Mg2CuHgO4 (R3m) was studied in LDA, where its net magnetic moment equals 0.1 μB/atom.
ClCu2H3O3 (R-3m) (under biaxial strain of +1.6% in the (10-10) plane) was studied in PBEsol, where its density of states within about 0.4 eV of the Fermi level equals 0.413 states/eV per atom, its energy relative to the unstrained cell equals 1.309 meV/atom and its mean in-plane stress, positive in tension equals 1.484 GPa.
GdWBC (Pnma) was studied in PBE+U, where its net magnetic moment equals 0.0 μB/atom.
Within PBE, Cr7W6 (R-3m) (remark: doubtful: the average over energy may be far from the value at the Fermi level itself, and can even change the other way) is found to have a density of states within about 0.4 eV of the Fermi level of 1.064 states/eV per atom.
B2NP (P3m1) (ε_[1-100] = +1%, uniaxial) was studied in B3PW91, where its calculated smallest direct gap equals 2.301 eV.
Within HSE06@PBE, Ba2BiSbO6 (R-3) (remark: doubtful: the step to a band edge, which was taken from another method's bands, may not hold here) is found to have a calculated band gap of 3.0 eV.
Within PBEsol, CuO4ScSi (I2_12_12_1) (pressure: 3 GPa) is found to have a calculated smallest direct gap of 1.543 eV.
Within PBE, AlBiO6Pb2 (Fm-3m) is found to have a lowest optical phonon at the zone centre (negative if imaginary) of -156.7 cm⁻¹.
Within HSE06@PBE, CdZnF4 (Cmmm) (at 9 GPa) is found to have a calculated band gap of 5.4 eV.
Within MACE-MPA-0+D3(BJ) (machine-learned potential), AlPS4 (I222) (+2.4% biaxial strain parallel to (001), zero out-of-plane strain) (remark: doubtful: it relaxed to a cell whose proportions differ from the given one's by over 8%) is found to have an energy relative to the unstrained cell of 6.347 meV/atom and a mean in-plane stress, positive in tension of 1.696 GPa.
A 2D sheet of S2Sn was studied in PBE, where its electron affinity equals 5.2 eV.
C3NbW2 (P-6m2) (33% unlike-species pairs, P3m1 ordering) was studied in WC (remark: doubtful), where its density of states within about 0.4 eV of the Fermi level equals 0.306 states/eV per atom.
Within PBE, In4AuSb5 (R3m) is found to have a formation energy of 0.0 eV/atom.
Within revPBE, a 2D sheet of AlHO2 (-1.2% in-plane uniaxial strain perpendicular to the shortest lattice vector) is found to have an ionization energy of 5.8 eV.
Within LAK, Mg3SeTe2 (Imm2) (under biaxial strain of +0.75% in the (010) plane) is found to have an energy relative to the unstrained cell of 0.787 meV/atom and a mean in-plane stress, positive in tension of 0.541 GPa.
Within LDA, a 2D sheet of Bi2SeTe2 (biaxially strained in plane by +1.6%) is found to have a mean electron effective mass of 0.08 m_e.
Within PBEsol, Hg2SeTe (P3m1) is found to have a lowest optical phonon at the zone centre (negative if imaginary) of 18.53 cm⁻¹.
Within PET-OMat-S (machine-learned potential), CaMn2S3 (P-3m1) is found to have a volume of 19 Å³/atom.
HfO6Sr2Zr (P2_1/c) (+2.4% biaxial strain parallel to (001), zero out-of-plane strain) was studied in HSE06@PBE, where its calculated band gap equals 5.5 eV.
Within PBEsol, EuIn2Si2 (P4mm) (+2.4% uniaxial strain along [001]) (remark: doubtful: the k-mesh, or the interpolation on it, may be too coarse) is found to have a density of states within about 0.2 eV of the Fermi level of 0.434 states/eV per atom and a spin polarisation near the Fermi level of 52.17 %.
Within PBEsol, AgO3Ta (Pm-3m) (using the KTaO3 cell parameters) is found to have a lowest optical phonon at the zone centre (negative if imaginary) of -57.09 cm⁻¹, a mean electronic relative permittivity of 6.806, a long-wavelength refractive index (mean over directions) of 2.609 and a birefringence (extraordinary less ordinary index) of 0.000.
Within PBE, As2Ga5P2Sb (Cm) is found to have a calculated smallest direct gap of 0.602 eV.
Within PBEsol, a 2D sheet of PtSe2 is found to have an ionization energy of 5.7 eV.
Within r2SCAN, CaNa2O4Si (I-42m) is found to have a hole mass (harmonic mean over directions) of 3.989 m_e.